compound; symmetry; system; method; remark; result
IrSi; Pnma, #62; molybdenum diffusing by the vacancy mechanism, Ir-site species + V_Ir pair, cell setting with b < a < c; r²SCAN; "not checked against measurements; an upper bound; activation energies built on it missed their lab check"; "diffusion barrier along [010] 2.81 eV; upper-bound migration barrier for diffusion in the (100) plane 3.23 eV; upper bound on the 3D migration barrier 3.28 eV; highest saddle-point energy for solute jumps, relative to the most stable solute–vacancy pair 2.64 eV"
monoclinic ZrO2; P2_1/c, #14; fluorine–calcium complex (FO–CaZr), charge 0, spin 1/2, on the O site with 3 Zr at a mean 2.09 Å, about C1 symmetry, nucleus: Ca with 1 F at 2.23 Å and 6 O at 2.26 to 2.40 Å, part of the defect, 2.36 Å from the atom with the most spin; DD-PBE0 on HSE06 geometries; "this charge is never the stable one; the sign means little, as η is near 1"; eQV_zz/h for ⁴³Ca 3.12 MHz
In-As bond oxidation in an aqueous medium with H2O2 as the oxidizing agent (InAs represented by an In(OH)2(H2O)-AsH2 cluster); -; microsolvated by 4 additional H2O, c(etchant) = 1 mol/L, oxidation in multiple steps; ωB97M-V/C-PCM//B3LYP-D4; "this method missed its lab check; probably too high, as this functional overestimates saddles with a long O-O bond; includes the metal's uptake of water; the metal may hold too few waters"; first-TS Gibbs energy measured from the separated reactants, As-O forms, O-O breaks and 2 H transfers, 25 °C 94.7 kJ/mol
O interstitial (O_i) near the interface, m-HfO2(001) on a-SiO2; -; 2.3 Å into the monoclinic HfO2 from interface 2, bonded to 3 Hf at charge 0, bonded to 3 Hf at charge -2; TASK; "one site in one model; shallow levels aren't counted; the defect moves or rebonds away from this site; its depth differs with its charge"; "q_stable at E_F = E_VBM of monoclinic HfO2 0.00 e; stable charge with the Fermi level at the CBM of monoclinic HfO2 -2 e"
SiO2 (amorphous, ordinary density, from bond switching); -; reaction Si-O + HCl → Si-Cl + H-O of one molecule with one Si-O bond, breaking one 1.64 Å bond, chosen for its low saddle-point energy, between an attacked Si with 4 O ligands and a leaving O linking 2 Si at an angle of 113°; r²SCAN on r²SCAN+rVV10 geometries; "not checked against measurements; the glass is a bond-switching model"; reactant complex energy with respect to the isolated molecule and the empty glass -0.06 eV
a-Ga2O3; -; reaction Ga-O + NH3 → Ga-NH2 + H-O of one molecule with one Ga-O bond, product structure, from one representative bond of length 1.84 Å between the attacked Ga (bound to 4 O) and the departing O (bound to 3 Ga, at 114° and 114° to the bond); r²SCAN+rVV10; "a learned potential made the glass; other bonds change too; the attacked bond doesn't fully break"; "net atomic charge on the attacked Ga (Bader) 1.96 e; leaving O Bader charge -1.29 e; AIM charge on the nitrogen atom from the reactant molecule -1.34 e; AIM charge on the hydrogen atom being transferred 0.62 e"
Ca/Mo co-doped orthorhombic Pbcn HfO2 with 3.12% Ca and 3.12% Mo on the cation sites; -; σ = 0, single SQS configuration, Hf30CaMoO64; PBEsol; not checked against measurements; calculated VBM–CBM gap (counting any defect levels) 2.36 eV
gaseous AsO2I; -; name: iododioxoarsenic; G0W0@ωB97X-D3(BJ)//ωB97X-D3(BJ); not checked against measurements; "E_B of occupied level 10 (numbered from the HOMO, degenerate levels grouped) 23.3 eV; E_B of occupied level 11 (numbered from the HOMO, degenerate levels grouped) 29.6 eV; E_B of occupied level 12 (numbered from the HOMO, degenerate levels grouped) 31.0 eV"
cassiterite (SnO2); -; niobium–gallium complex (NbSn–GaSn), charge +1, spin 1/2, about Cs symmetry, nucleus: Sn with 6 O at 2.06 to 2.07 Å, 4.67 Å from the atom with the most spin; DD-PBE0 on HSE06 geometries; -; spin density integrated over the atom's Voronoi cell 0.000 electrons
pristine palladium (111) substrate; -; "Cl atom (in Cl2Si; bonded to Si; one of 2 alike) of reacted SiH2Cl2 (split into Cl2Si (on Pd) and 2 × H (on Pd)), θ = 0.95 nm⁻²"; r²SCAN ΔSCF on r²SCAN+rVV10 geometries; "its lab check passed, but had no case like this; other products may be lower"; E_B(Cl 2p3/2) (E_F = 0, calibrated to one experimental line) 198.65 eV
Ir(111) surface with a quarter monolayer of fcc-hollow O ((2×2) ordered) after taking up 15.7 F per nm²; -; simulation cell with a 1.02 nm² cross-section parallel to the surface; r²SCAN+rVV10; "a rebuilt layer, which a real surface needn't reach; from a provisional projection"; "average ICOHP of the F-Ir bonds for added F coordinated to 1 Ir -4.62 eV; ICOBI bond index of the F–Ir bonds, averaged over added F with Ir coordination number 1 0.57"
the second transition state in the aqueous cleavage of the Si-N bond of Si(NHSiH3)2(OH)-NHSiH3 (a cluster model of silicon nitride) by acetic acid; -; "3 further explicit waters, etchant at 1 mol/L, associative path; at this point: Si-N breaks"; ωB97M-V/SMD//B3LYP-D4; -; "bond order (Wiberg) of the Si–N linkage to the departing fragment 0.20; IAO atomic charge at the Si centre 1.78 e; IAO partial charge of the leaving nitrogen atom -0.98 e"
aqueous [ScF3(OH)(H2O)2]⁻; -; distorted octahedral, singlet; ωB97M-V/SMD//B3LYP-D4 with no outer waters; -; "HOMO eigenvalue -10.265 eV; ε_LUMO (orbital may be diffuse) 0.659 eV; continuum solvation energy -389.2 kJ/mol; dipole moment (origin at the center of mass) 14.69 D"
reaction Ru(dmpd)2* + H* → Ru(dmpd)* + Hdmpd* on Ru(0001) precovered with 5.0 H per nm²; -; 1.59 nm² cell, Hdmpd: 2,4-dimethyl-1,3-pentadiene, dmpd: 2,4-dimethylpentadienyl; optB88-vdW//rev-vdW-DF2; "the same calculation in rev-vdW-DF2 missed its lab check on clean surfaces' barriers; the search may have missed a lower arrangement of the layer; the clean surface's value is doubtful; the clean surface was searched harder than the layer; only an estimate, as no saddle converged; the clean surface's cell may differ in width"; transition-state energy relative to that on the clean surface, both referenced to the gas phase 0.23 eV
gaseous Ru(EtCp)(dmpd); -; name: (2,4-dimethylpentadienyl)(ethylcyclopentadienyl)ruthenium (DER); G0W0@ωB97X-D3(BJ)//ωB97X-D3(BJ); not checked against measurements; "E_B of occupied level 7 (numbered from the HOMO, degenerate levels grouped) 9.8 eV; E_B of occupied level 8 (numbered from the HOMO, degenerate levels grouped) 10.9 eV; E_B of occupied level 9 (numbered from the HOMO, degenerate levels grouped) 12.0 eV; E_B of occupied level 10 (numbered from the HOMO, degenerate levels grouped) 12.3 eV; E_B of occupied level 11 (numbered from the HOMO, degenerate levels grouped) 12.6 eV; E_B of occupied level 12 (numbered from the HOMO, degenerate levels grouped) 12.9 eV"
alpha-Al2O3; R-3c; F on O's site next to Ge on Al's site, charge -1, spin 1/2, about C1 symmetry, nucleus: O with 4 Al at 1.87 to 1.99 Å, 2.86 Å from the atom with the most spin; r²SCAN on HSE06 geometries; "this charge is never the stable one; in a test radical the isotropic part was over 25% off the all-electron value"; "isotropic ¹⁷O hyperfine constant A_iso -44.8 MHz; ¹⁷O anisotropic hfi parameter (A∥ − a)/2 -4.42 MHz"
zinc-blende GaP; F-43m; Be on Ga's site; DD-RSH-CAM; -; "d_NN(Be–P) at q = -1 2.20 angstrom; off-center displacement of Be (charge state -1) 0.04 angstrom"
Ge-substituted AlAs (F-43m, As-site dopant fraction 6.25%, dopant concentration 1.4×10²¹ cm⁻³); -; ordered doping, neutral -43m-symmetry centers, lattice parameters constrained to those of the undoped r2SCAN crystal; r²SCAN; not checked against measurements; "average Ge nearest-neighbor distance 2.445 angstrom; Ge displacement from the substitutional site 0.00 angstrom; mean bond distance between the atom to be replaced and its first neighbours in the perfect host crystal 2.459 angstrom"
Cu at the Mo(110)/bilayer graphene coincidence interface; -; 1 solute per 1.12 nm², 16:22 surface-cell coincidence, twist 6.2°, graphene strain -0.1% and -2.6%; RPBE+D4; "not checked against measurements; an idealized interface, with no sites tried inside the graphene; its dispersion energy is unsure; its electronic state is unsure"; solute segregation energy to the lowest-energy site from a substitutional site in bulk Mo (negative if bound) -0.78 eV
the reaction cyclo[C(CH3)(O)CHCCHCH]* → cyclo[C(CH3)(O)CHCCCH]* + H* on Rh(100); -; -; rev-vdW-DF2; not checked against measurements; reaction energy E_rxn, non-interacting separate adsorbates 0.12 eV
W(110)/monoclinic HfO2(010)/W(110) with an excess of 5.6 O atoms nm⁻²; -; "O atom (bonded to 1 W at 2.10 Å and 2 Hf at 2.13 to 2.17 Å; 2.5 Å from the defect's centre; 2.2 Å into the monoclinic HfO2(010) from the electrode's outer plane) at an O vacancy (3.9 Å into the monoclinic HfO2(010) from the electrode's outer plane) in a stack"; LAK ΔSCF on r²SCAN geometries; "atoms' shifts narrowly missed their lab check; one small model of the interface; includes a wider rearrangement of the stack; the oxide's binding energies are probably too high"; O 1s core-electron binding energy (CEBE) from the Fermi level, with one-line calibration to experiment 529.97 eV
Ta; Im-3m; S on Ta's site; PBEsol; this method missed its lab check; "hydrostatic strain-induced shift in formation energy at ΔV/V = -1.5% -42 meV; hydrostatic strain-induced shift in formation energy at ΔV/V = +1.5% 22 meV; change in defect formation energy at -1% strain under uniaxial stress along [100], most favorable orientation -16 meV; change in defect formation energy at +1% strain under uniaxial stress along [100], most favorable orientation -8 meV"
the reaction CH2CH2I* → CH2CHI* + H* on Pt(111); -; -; rev-vdW-DF2; this method missed its lab check; activation barrier relative to the adsorbed reactant 0.96 eV
SiMe3Cl adsorbed on bare anatase TiO2(001); -; associative (non-dissociative) adsorption at 0.78 nm⁻²; r²SCAN+rVV10; "the real surface's reconstruction is left out; the surface is metastable, as it has a lower form; at best metastable, as a reacted form is lower in r2SCAN+rVV10"; "adsorption-induced deformation energy of the surface 0.13 eV; adsorbate contribution to the deformation energy 0.11 eV; interaction energy of the strained adsorbate and surface in the distortion/interaction analysis -0.99 eV; nonlocal dispersion component of E_ads -0.36 eV"